gaseous W(CO)2(NO)⁻, singlet, anion of: dicarbonyl(nitrosyl)tungsten
functional: B2GP-PLYP-D3(BJ)//ωB97X-D3(BJ)
remark: a ground state's spin is unsure
E<sub>el</sub>(S = 1) − E<sub>el</sub>(S = 0): -0.10 eV

gas-phase dissociative electron attachment e⁻ + ZnHEt → ZnEt + H⁻
functional: ωB97M-V//ωB97X-D3(BJ)
remark: not checked against measurements
0 K thermochemical limit for the reaction: 2.58 eV

orthorhombic Ni<sub>5</sub>Al<sub>3</sub> (Cmmm), migration of a lattice Al atom into a neighboring V_Al site, 2.78 Å jump with fractional vector 0, -0.28, 0.5, from the 2b Al site to the 4j Al site, with the a axis shorter than b
functional: r²SCAN + a wind-force scattering model
remark: this method missed its lab check; the calculated sign isn't robust; its sign is often wrong in transition metals
electron-wind coefficient K = Z*<sub>wind</sub> ρ for current along the jump (negative for a push along the electron flow): 22 uOhm cm
wind-force coefficient for electromigration, K = ρZ*_wind, with j ∥ b (negative = force in the direction of electron flow): 17 uOhm cm
electron-wind coefficient K = Z*<sub>wind</sub> ρ for current along c (negative for a push along the electron flow): 27 uOhm cm

wurtzite Al0.75Sc0.25N with Mg on 4.17% of the cation sites and O on 4.17% of the anion sites, stress-free, one quasi-random Al34Sc12Mg2N46O2 cell
functional: LDA
open-circuit longitudinal sound velocity along the c axis: 8.98 km/s

O at the Σ11 (113)[1-10] symmetric tilt grain boundary of fcc Ir, one solute atom per 0.86 nm²
functional: RPBE
remark: only its sign in r2SCAN was checked against measurements
Rice-Wang ΔW<sub>sep</sub> per solute, most favorable free-surface site on either side of the fracture (< 0 embrittling): -3.73 eV

amorphous In-Ga-Zn oxide (In:Ga:Zn = 1:3:6), O atom (of a hydroxyl; neighbours Zn at 1.94 Å (which has 3 O), Zn at 2.01 Å (4 O), Zn at 2.15 Å (4 O); H at 0.994 Å; 0.99 Å from the defect) at interstitial H (charge +1; as a hydroxyl; nearest metals Zn at 2.4 Å, Zn at 2.5 Å, Zn at 2.5 Å, Zn at 2.6 Å and Ga at 2.8 Å)
functional: r²SCAN with half a core hole
remark: such values missed their lab check; a learned potential made the glass
E<sub>onset</sub>(with defect) − E<sub>onset</sub>(without defect) for the same atom's O K-edge absorption: 2.20 eV
O K-edge XANES centroid shift (same atom, with defect minus without): 1.48 eV

pristine Ru(0001), C atom (in C4O4W; bonded to O and W; one of 2 alike) of the adsorbed product of the step W(CO)5* → W(CO)4* + CO* (earlier: W(CO)6 dissociates at its bond to CO), coverage 0.99 per nm²
functional: r²SCAN on r²SCAN+rVV10 geometries
remark: the product may have lower forms
ground-state Bader charge of C: 0.90 e
Bader charge on core-ionised C, counting the hole's positive charge: 0.25 e
gain in QTAIM electron population of the adsorbate due to the core hole (exaggerates the charge transfer): 0.95

α-quartz silicon dioxide, Ge<sub>Si</sub>-C<sub>Si</sub>, charge 0, C1 symmetry, local vibrational mode: the 3rd highest of 5, in a phonon gap
functional: r2SCAN
remark: its lab check passed, but had no case like this
¹²C→¹³C isotope shift of the harmonic frequency for the defect's C atom: -20.5 cm⁻¹

isolated slab with 2 metal-atom layers built from bulk non-polar Pbcn Hf<sub>0.5</sub>Zr<sub>0.5</sub>O<sub>2</sub> in the (100) orientation, indexed on a 4.9 × 5.7 × 5.2 Å cell, Hf and Zr in alternate planes, bare
functional: PBEsol on r²SCAN+rVV10 geometries
remark: not checked against measurements
E(parent bulk) − E(monoclinic P21/c bulk): 146.2 meV per cation

Si(111) slab with every first-layer Si singly terminated by H, O atom (in ClMoO2; bonded to Mo; one of 2 alike) of the adsorbed product of the step Si-H* + MoO2Cl2 → Si-MoO2Cl* + HCl, coverage 0.87 per nm²
functional: r²SCAN ΔSCF on r²SCAN+rVV10 geometries
remark: not checked against measurements; the product may have lower forms; less sure, as electrons probably drifted into a level that the hole pulls down
E<sub>B</sub>(O 1s) − E<sub>B</sub>(O 1s, O bonded to Mo in MoO<sub>2</sub>Cl<sub>2</sub> gas): -3.13 eV
electronic relaxation part of the oxygen 1s XPS shift, referenced to O attached to Mo in MoO<sub>2</sub>Cl<sub>2</sub> vapour: -2.38 eV

the aqueous conversion of [LaF3(OH)(H2O)3]⁻ (distorted capped trigonal prismatic, singlet) to [LaF3(OH)]⁻ (tetrahedral, singlet), balanced by liquid water
functional: ωB97M-V/SMD//B3LYP-D4 with no outer waters
remark: not checked against measurements
standard Gibbs energy change (ΔG°, 25 °C): -19.4 kJ mol⁻¹

a-InGaZnO<sub>4</sub>, Zn atom (bonded to 4 O; 3.61 Å from the defect) at an O vacancy holding two H (charge 0; as two H on metals; the missing O was bonded to 2 Ga and 1 Zn; nearest metals Ga at 1.9 Å, Zn at 2.1 Å, Ga at 2.5 Å, Ga at 3.1 Å and Zn at 3.4 Å)
functional: LAK on r²SCAN geometries
remark: such values missed their lab check; a learned potential made the glass
⁶⁷Zn quadrupole coupling constant (C_Q): 32.2 MHz

single H trapped at an O vacancy in amorphous Ga–Zn–O with an Ga:Zn cation ratio of 5:1, Fermi level at the conduction band minimum, against ½O2 and ½H2
functional: HSE06 (relaxed in HSE06)
remark: a learned potential made the glass; not checked against measurements
site-to-site standard deviation of the formation energy in charge state +1: 0.41 eV
site-to-site standard deviation of the formation energy in charge state -1: 0.42 eV

isolated neutral Mn–Pd atom pair, lowest electronic state found, head-on collision, by centre-of-mass energy
functional: scalar-relativistic PBE0
remark: not checked against measurements
minimum approach distance at an energy of 1000 eV: 0.602 Å
minimum approach distance at an energy of 3000 eV: 0.4226 Å

otherwise H-covered Si(001)-2×1, with its top two layers of Ge, reaction Cl* + H* → HCl(g) (recombinative desorption) at the two atoms of one dimer (Ge-Cl and Ge-H), 2.36 nm² cell
functional: RPBE//r²SCAN+rVV10
remark: not checked against measurements
reaction energy ΔE<sub>r</sub> to the isolated products: 1.42 eV
E<sub>rxn</sub>, adsorbed final state, no desorption: 1.45 eV
energy required to desorb the gaseous product: -0.03 eV

Al on Zr's site in amorphous Zr61Ni39, mean over sites
functional: RPBE on r²SCAN geometries
remark: the same calculation in r2SCAN missed its lab check; a learned potential made the glass; only 1 site gave a value; sites were chosen for an easy hop of the host's atom
vacancy-assisted diffusion activation energy measured from the Zr self-diffusion value (difference of migration barriers, less the binding to the vacancy): 0.49 eV

the gas-phase ion-pair formation e⁻ + IrHCl2 → IrHCl⁺ + Cl⁻ + e⁻
functional: B2GP-PLYP-D3(BJ)//ωB97X-D3(BJ)
remark: not checked against measurements
0 K thermochemical limit for the reaction: 9.30 eV

rutile TiO2 with 2 Al for Ti and 1 O vacancy in 8 formula units, lowest arrangement found, (100) film at -2% biaxial strain, space group P1, the ideal rutile cell's axes
functional: LDA
remark: not checked against measurements
unit-cell dimension a: 4.614 Å
lattice parameter b: 4.414 Å
c: 2.869 Å
V<sub>f</sub>.u.: 29.20 Å3
maximum deviation of the cell angles from 90°: 1.6 degrees

gas-phase bond fission of TaF<sub>2</sub>Cl<sub>2</sub> yielding TaF<sub>2</sub>Cl + Cl
functional: B2GP-PLYP-D3(BJ)//ωB97X-D3(BJ)
remark: not checked against measurements
ΔE<sub>diss</sub>(0 K): 4.23 eV

GaSb (F-43m), slip by 1/6[11-2] on (111), in the glide set, under 2% tensile biaxial strain in the plane
functional: r2SCAN
modulus of the Burgers vector for this slip: 2.554 Å

B2 YRh (Pm-3m), r2SCAN structure
functional: r2SCAN
average Fermi velocity: 6.36 ×10⁵ m/s

[CrF<sub>2</sub>(OH)<sub>2</sub>(H<sub>2</sub>O)<sub>2</sub>]⁻ anion in water, octahedral, quartet
functional: B3LYP-D4/C-PCM with 12 explicit outer waters
mean bond length ⟨Cr–F⟩: 1.929 Å
⟨r(Cr–O<sub>OH</sub>)⟩: 1.953 Å
mean Cr–O(water) bond distance: 2.077 Å
number of hydrogen bonds donated to outer-sphere water molecules: 6
no. of H-bonds accepted from outer H₂O: 7

alpha-aluminum oxide, Mn<sub>i</sub> defect
functional: DD-RSH-CAM
shortest Mn–O bond length, q = +5: 1.83 Å
shortest Mn–O bond length, q = +4: 1.84 Å
shortest Mn–O bond length, q = +3: 1.89 Å
shortest Mn–O bond length, q = +2: 2.02 Å
shortest Mn–O bond length, q = +1: 2.08 Å
shortest Mn–O bond length, q = -1: 2.07 Å

(001)-oriented polar orthorhombic Hf<sub>0.5</sub>Zr<sub>0.5</sub>O<sub>2</sub> (space group Pca2_1) between short-circuited (110)-oriented platinum electrodes, 8 cation planes thick, ordered alloy, fcc Pt strained to fit the film, abrupt single-domain model, polarization counted from cubic fluorite
functional: r²SCAN+rVV10
remark: not checked against measurements; the electrode is strained by up to 5.7%; an electrode reconstructed
zero-field surface-normal polarization of the local structure at mid-thickness (cubic fluorite taken as P = 0): 62.3 μC cm⁻²
D at the film center: 63.6 μC cm⁻²
out-of-plane strain at the film center relative to bulk with the same in-plane lattice parameters: -0.4 %

gaseous IrO2F2, name: difluorodioxoiridium
functional: ωB97M-V//ωB97X-D3(BJ)
remark: spin-contaminated
anion energy change on optimisation from the neutral molecule's geometry: -1.68 eV

tetragonal (P42/nmc) HfO2 with La on 6.25% of the cation sites and Mo on 3.12% of the cation sites, stress-free, one quasi-random Hf29La2MoO64 cell
functional: r²SCAN+rVV10
remark: not checked against measurements; the tetragonal cell is distorted, and is tetragonal only on average
calculated bandgap (counting any defect levels): 2.42 eV

gaseous SO2F2, name: sulfuryl fluoride
functional: ωB97M-V//ωB97X-D3(BJ)
F 2p component of the MO hosting the attached electron after geometry relaxation of the anion: 31 %
O 2p component of the MO hosting the attached electron after geometry relaxation of the anion: 25 %
S 3p component of the MO hosting the attached electron after geometry relaxation of the anion: 19 %
S 3s component of the MO hosting the attached electron after geometry relaxation of the anion: 19 %
excess-electron orbital weight outside the occupied free-atom shells (relaxed anion): 6 %
r.m.s. radius of the attached electron's orbital in the geometry-optimised anion: 1.6 Å

trisilylamine adsorbed on bare anatase TiO2(101), coverage 0.86 per nm², intact
functional: r²SCAN+rVV10
remark: at best metastable, as a reacted form is lower in r2SCAN+rVV10
Bader charge on the adsorbate (net, positive for electron loss): 0.09 e
vacuum level shift upon adsorption: -0.49 eV

gas-phase reaction InBr3(thf) → InBr3 + THF, thf: tetrahydrofuran
functional: ωB97M-V//PBE0-D3(BJ)
remark: this method missed its lab check
BDE at 298 K: 105.3 kJ mol⁻¹
ΔG<sub>r</sub> at 298 K and 1 bar: 58 kJ mol⁻¹
ΔG<sub>r</sub> at 500 K and 1 bar: 24 kJ mol⁻¹
ΔG<sub>r</sub> at 700 K and 1 bar: -10 kJ mol⁻¹

a-InZnO (In:Zn = 2:1), O atom (bonded to 2 In and 2 Zn; 3.05 Å from the defect) at an O vacancy holding one H (charge +1; as H on metal; the missing O was bonded to 2 In and 2 Zn; nearest metals In at 2.1 Å, Zn at 2.2 Å, Zn at 2.6 Å, In at 2.6 Å and Zn at 3.3 Å)
functional: r2SCAN
remark: not checked against measurements; a learned potential made the glass; without the cell's charged background, about 0.2 eV higher per unit of positive charge; with the core hole its sign may differ
O 1s XPS binding energy shift (initial-state approximation) referenced to the mean of all O sites in the defect-free film: 0.05 eV
initial-state chemical shift of the O 1s XPS binding energy from the same atom's defect-free value: 0.09 eV

orthorhombic Lu<sub>3</sub>Os (Pnma), r2SCAN structure, axes c < a < b
functional: r²SCAN with spin–orbit coupling
ρ₀λ product along a (constant mean free path approximation): 43.7 ×10⁻¹⁶ Ω m²
ρ₀λ product along b (constant mean free path approximation): 35.0 ×10⁻¹⁶ Ω m²
ρ₀λ product along c (constant mean free path approximation): 40.5 ×10⁻¹⁶ Ω m²
ρ<sub>0λ</sub> from the directionally averaged conductivity in the constant-mean-free-path approximation: 39.4 ×10⁻¹⁶ Ω m²

a-InGaO (In:Ga = 2:1), In atom (bonded to 6 O at 2.08 to 2.29 Å), defect-free, quenched sample 2
functional: r2SCAN
remark: such values missed their lab check, which had only other elements; a learned potential made the glass
¹¹⁵In NQCC (C_Q): 196 MHz
quadrupole asymmetry parameter η: 0.88